ScYAl2O6 (scandium yttrium aluminum oxide) (#164) by rSCAN => computed band gap E_g 4.66 eV
zinc-blende ZnTe by PBE0@PBE => computed band gap E_g 2.61 eV; vs measured: band gap = 2.26 eV (cubic, 300 K)
ZrS2 (Fm-3m) by HSE06 => computed band gap E_g 0.60 eV; vs measured: ZrS2 (P-3m1): band gap = 1.82 eV
intermetallic TaCoTi (#156), at the lattice parameters of TaCoMo by PBE => computed band gap E_g 0.00 eV
ordered Cd0.5Hg0.25Zn0.25Te (#156), P3m1 ordering, 30% unlike pairs by r²SCAN => computed band gap E_g 0.61 eV
ordered In0.5Al0.5P0.5As0.5 (#160) by PBE => computed band gap E_g 0.80 eV
WSTe (#160) by GW (G0W0 from PBE) => computed band gap E_g 0.78 eV
LiAgTa2O6 (lithium silver tantalum oxide) (#146) by GW (G0W0 from PBE) => computed band gap E_g 3.76 eV